First-principles data

DFT (PBE) predicts that the (001) surface plane of Co-Al-Bi compound Co₂AlBi (space group P2₁) (slab thickness = 15.0 Å) has a density of states within about 0.2 eV of the Fermi level of 1.450 states/eV per atom.
DFT (PBEsol) predicts that the (110) surface plane of ZrTiN₂ (zirconium titanium nitride) (space group P4/mmm) (slab thickness = 11.0 Å) has a density of states within about 0.2 eV of the Fermi level of 0.402 states/eV per atom.
DFT (PBEsol) predicts that the (100) surface plane of Fe₂AlB₂ (iron aluminum boride) (space group Cmmm) (slab thickness = 5.8 Å) has a density of states within about 0.2 eV of the Fermi level of 0.791 states/eV per atom, a spin polarisation near the Fermi level of -18.09 % and a largest spin moment on one atom of 1.115 μB.
DFT-LDA gives the Rh-Cu-Al compound RhCuAl₄ (space group I422) (remark: doubtful) a density of states within about 0.2 eV of the Fermi level of 0.367 states/eV per atom.